{"formula": "ZnCd2STe2", "sg": "Cm", "xc": "HSE06", "calculated smallest valence-to-conduction band gap at the same k-point [eV]": 1.587}
{"formula": "ZnTe", "sg": "F-43m", "case": "+4.5% shear strain between [001] and [110]", "xc": "HSE06", "calculated smallest valence-to-conduction band gap at the same k-point [eV]": 2.062, "experiment": "unstrained ZnTe (F-43m): band gap 2.2 eV (approximate)"}